Simulation summary

At the GGA-PBEsol level, a Cr_Ta center in theta-TaN (space group P-6m2) (site fraction 1/18) shows a substitution energy of 1.9 eV.
At the r2SCAN+D3(BJ)-ATM level, In substituting for Ag (site 3 of 3) in CaAg6Al6 (space group C2/m) (1 in 12) (remark: doubtful: it includes the strain energy of another functional's geometry) shows a substitution energy of 0.7 eV.
According to OFR2, a Pb_Sb center (4-fold site) in orthorhombic Ba2Cu4AsSb3 (space group C222) (site fraction 1/9) (remark: doubtful: it includes the strain energy of another functional's geometry) has a substitution energy of 0.5 eV.
According to PET-OMat-S (machine-learned potential), a Si_Al center in orthorhombic ordered CaGa0.5Al0.5 (space group Cmcm) (site fraction 1/8) has a substitution energy of 0.1 eV.
According to vdW-DF3-opt1, Be substituting for Al (site 2 of 2) in Ga2Al2As3Sb (space group P3m1) (1 in 8) (remark: doubtful: it includes the strain energy of another functional's geometry) has a substitution energy of 0.7 eV.
According to vdW-DF-cx, vanadium replacing Mo (next to 6 Se) in trigonal NbMo3Se4Te4 (space group P3m1) (site fraction 1/9) (remark: doubtful: it includes the strain energy of another functional's geometry) has a substitution energy of -0.2 eV.
At the PET-MAD-S 1.6 (machine-learned potential) level, an In_Ge center (4-fold site) in orthorhombic La2Zn4SnGe3 (space group C222) (site fraction 1/9) shows a substitution energy of -0.2 eV.
At the r²SCAN level, Pt substituting for Ir in K2NaIrH6 (space group Fm-3m) (1 in 4) shows a substitution energy of 1.1 eV.
According to r2SCAN+rVV10, a K_Sr center (site 3 of 3) in triclinic SrSiO3 (space group P-1) (site fraction 1/6) has a substitution energy of 5.1 eV.
According to r²SCAN, Se substituting for O (site 2 of 3) in BaWO4 (space group P21/m) (1 in 16) has a substitution energy of 3.3 eV.
According to r2SCAN+SOC, C substituting for Si in NiSi (space group Pmmn) (1 in 16) (remark: doubtful: it includes the strain energy of another functional's geometry) has a substitution energy of 3.6 eV.
At the SevenNet-l3i5 (machine-learned potential) level, a S_F center in elpasolite Rb2NaTiF6 (site fraction 1/24) shows a substitution energy of 3.0 eV.